Calculated properties

compound & space group & theory & result \\
\hline
Ga$_{3}$Co$_{2}$Ni & P4/mmm & HSE06 & near-Fermi-level density of states (DOS, window half-width ≈ 0.2 eV) 0.174 states/eV per atom \\
Sn$_{2}$Ir & Fm$\bar{3}$m & optB86b-vdW & near-Fermi-level density of states (DOS, window half-width ≈ 0.2 eV) 0.464 states/eV per atom; Fermi-surface average of v$_{F}$ 7.278 10⁵ m/s \\